(101) surface of α-cristobalite SiO2 with 4.9 Q³ silanols/nm², band of the Si-O stretch of OH bonded to Si (mixed with the motion of the slab's own bonds; the lower in wavenumber of 2 such; one mode per cell) at the reacting site after the step O-H* + SiMe2(NMe2)2 → O-SiMe2(NMe2)* + HNMe2, 1.6 nm² cell
functional: DFT-PBEsol
remark: not checked against measurements; the product may have lower forms
infrared band strength per cell for out-of-plane polarisation: 32 km/mol

bare buckled-dimer Si(100)-p(2×2) surface, band of the Si-O stretch of O bonded to Mo and Si (mixed with the Mo-O stretch of O bonded to Mo and Si; one mode per cell) at the reacting site after the step MoO2Cl2 → MoO2Cl* + Cl*, 1.2 nm² cell
functional: rev-vdW-DF2
remark: not checked against measurements; the product may have lower forms
infrared band strength per cell for out-of-plane polarisation: 17 km/mol